Computed values

With LDA, we obtain for ordered Zr0.5Ti0.5SnTe4 [P2/m] ((100)-plane biaxial strain: +0.8%) a density of states within about 0.4 eV of the Fermi energy of 0.582 states/eV per atom, an E(ε) − E(0) of 0.730 meV atom⁻¹ and an avg. in-plane stress (+ = tension) of 0.459 GPa.

Calculations on SrIrCd4 [Pmma] ((001)-plane biaxial strain: +3%) with WC yield a density of states within about 0.4 eV of the Fermi energy of 0.449 states/eV per atom.

Calculations on CoNi3Si8 [Pmmm] ([001]–[100] shear strain: +2.25%) with RPBE (remark: doubtful) yield a density of states within about 0.4 eV of the Fermi energy of 0.227 states/eV per atom.

Calculations on CrTaN2 [P4/mmm] (opposite spins on successive (001) layers) with TPSS yield a density of states within about 0.4 eV of the Fermi energy of 0.483 states/eV per atom and a maximum atom-resolved spin moment of 2.375 μ_B.